Computed values

## Y2ZnC (P63/mmc)
r2SCAN+SOC results
remark: doubtful: it includes the strain energy of another functional's geometry
formation enthalpy: -0.33 eV/atom

## cubic AlTaTi2 (Fm-3m)
HSE results
remark: doubtful: it includes the strain energy of another functional's geometry
formation enthalpy: -0.16 eV/atom